Calculated properties

| Crystal | Symmetry | System | Method | Remark | Result |
|---|---|---|---|---|---|
| CaSiZn | P6_3/mmc | - | HSE06 | doubtful: the average over energy may be far from the value at the Fermi level itself, and can even change the other way | density of states within about 0.4 eV of the Fermi energy 0.193 states/eV per atom |
| L12 Pt3Ag | Pm-3m | Pd substituting for Pt, 1 in 24 | BEEF-vdW | - | density of states within about 0.4 eV of the Fermi energy 0.876 states/eV per atom |
| As3PSc8Se4 | R-3m | - | r²SCAN | - | density of states within about 0.4 eV of the Fermi energy 0.407 states/eV per atom; E_mix (ref. Sc2AsSe and Sc2PSe, both R-3m) 1.499 meV atom⁻¹ |
| Y5Ge3 | P63/mcm | Cr substituting for Ge, 1 in 12 | r2SCAN+rVV10 | - | density of states within about 0.4 eV of the Fermi energy 0.592 states/eV per atom; spin polarization near the Fermi level -5.37 %; largest local spin magnetic moment μ_spin 3.949 μB |
| AsBiSr | C2/c | K replacing Sr (K_Sr), substitution level 1/10 | GGA-PBEsol | doubtful | density of states within about 0.4 eV of the Fermi energy 0.337 states/eV per atom |
| Co3GeSi2 | P-3m1 | - | LDA | - | density of states within about 0.4 eV of the Fermi energy 0.801 states/eV per atom; spin polarization near the Fermi level -21.79 %; largest local spin magnetic moment μ_spin 0.431 μB |
| Cu3SiY2 | Pmm2 | In replacing Si (In_Si), substitution level 1/4 | r2SCAN+SOC | - | density of states within about 0.4 eV of the Fermi energy 0.543 states/eV per atom |
| HfTa2WC4 | R3m | Zr substituting for Ta (site 3 of 4), 25% Zr | AM05 | - | density of states within about 0.4 eV of the Fermi energy 0.303 states/eV per atom |
| Mg5N8Ta3 | R-3m | neutral O interstitial (O_i), 32 atoms per supercell | r²SCAN | - | density of states within about 0.4 eV of the Fermi energy 0.150 states/eV per atom |
| Rh3CoAl4 | P4/mmm | neutral O interstitial, 32-atom cell | HSE06 | - | density of states within about 0.4 eV of the Fermi energy 0.163 states/eV per atom; spin polarization near the Fermi level 24.38 %; total magnetic moment per cell 2.386 μB; largest local spin magnetic moment μ_spin 1.189 μB |
| Hf2GaBi3 | P-4m2 | - | HSE06 | - | density of states within about 0.4 eV of the Fermi energy 0.354 states/eV per atom |
| Sc5Si6 | P2/m | Mg replacing Sc (Mg_Sc) (site 2 of 3), substitution level 1/20 | r²SCAN | - | density of states within about 0.4 eV of the Fermi energy 0.410 states/eV per atom |
| CoGeY | P4/nmm | Ce replacing Y (Ce_Y), substitution level 1/8 | GGA-PBEsol | - | density of states within about 0.4 eV of the Fermi energy 1.061 states/eV per atom; spin polarization near the Fermi level 11.27 %; total magnetic moment per cell 2.85 μB; largest local spin magnetic moment μ_spin 0.456 μB |
| ScHf2ZrN4 | P2/m | neutral Sc vacancy, 32-atom cell | GGA-PBEsol | - | density of states within about 0.4 eV of the Fermi energy 0.247 states/eV per atom |
| Zr3V2C5 | C2/m | - | OFR2 | - | density of states within about 0.4 eV of the Fermi energy 0.414 states/eV per atom |
| AuIr3Y4 | P4/mmm | Ta replacing Y (Ta_Y) (13-fold site), doped with 25% tantalum | LDA | - | density of states within about 0.4 eV of the Fermi energy 0.659 states/eV per atom |
| Cu2OCl2 | Fddd | S substituting for O, 1 in 6 | r²SCAN | - | density of states within about 0.4 eV of the Fermi energy 0.642 states/eV per atom |
| Au2Pd6V | C2/m | - | HSE06 | - | density of states within about 0.4 eV of the Fermi energy 0.424 states/eV per atom; spin polarization near the Fermi level 4.55 %; largest local spin magnetic moment μ_spin 1.881 μB |
| Ca2Pd2Sr | P4/mbm | Au replacing Pd (Au_Pd), substitution level 1/12 | GGA-PBEsol | - | density of states within about 0.4 eV of the Fermi energy 0.447 states/eV per atom |
| Ti3Co2Al3 | P-62m | - | vdW-DF2 | - | density of states within about 0.4 eV of the Fermi energy 0.637 states/eV per atom |
| Pt6Ge3Si | C2/m | neutral Pt vacancy (next to 3 Ge, 4 Pt and 2 Si), 30-atom cell | GGA-PBEsol | - | density of states within about 0.4 eV of the Fermi energy 0.350 states/eV per atom |
| Ca2GaPt4Si3 | C222 | - | optPBE-vdW | - | density of states within about 0.4 eV of the Fermi energy 0.489 states/eV per atom |
| HfTaSe2Te2 | P2/m | - | r2SCAN+D3(BJ) | - | density of states within about 0.4 eV of the Fermi energy 0.401 states/eV per atom |
| AsCa2Rh2 | P-1 | - | r2SCAN+D3(BJ) | - | density of states within about 0.4 eV of the Fermi energy 0.324 states/eV per atom |
| CuPt7 | Fm-3m | Pd replacing Cu (Pd_Cu), substitution level 1/4 | r²SCAN | - | density of states within about 0.4 eV of the Fermi energy 1.235 states/eV per atom |
| Pt2Ti3Zn | Pmma | Hf replacing Ti (Hf_Ti) (next to 4 Pt, 4 Ti and 4 Zn), substitution level 1/12 | HISS | - | density of states within about 0.4 eV of the Fermi energy 0.323 states/eV per atom; spin polarization near the Fermi level 3.60 % |
| CuPt | Pmc2_1 | Al replacing Pt (Al_Pt) (next to 9 Cu and 3 Pt), substitution level 1/12 | HSE12 | - | density of states within about 0.4 eV of the Fermi energy 0.311 states/eV per atom |
| CuAu-type IrNb | - | Zr replacing Ir (Zr_Ir), substitution level 1/16 | r²SCAN | - | density of states within about 0.4 eV of the Fermi energy 0.694 states/eV per atom |
| LaRhSi | P2_13 | - | AM05 | - | density of states within about 0.4 eV of the Fermi energy 0.476 states/eV per atom |
| CuTe2Zr6 | P31m | Se replacing Te (Se_Te), substitution level 1/12 | HSE06 | - | density of states within about 0.4 eV of the Fermi energy 0.460 states/eV per atom |
| Mg5RhAg | P4/mmm | neutral Ag interstitial, 28-atom cell | HISS | - | density of states within about 0.4 eV of the Fermi energy 0.337 states/eV per atom |
| CCoMgY2 | P4/mmm | Pd replacing Co (Pd_Co), substitution level 1/6 | r2SCAN+SOC | - | density of states within about 0.4 eV of the Fermi energy 0.573 states/eV per atom |